First-principles data

PBEsol gives the (001) surface of BaSn (space group Cmcm) (9.5 Å thick film) a density of states within about 0.2 eV of the Fermi energy of 0.921 states/eV per atom.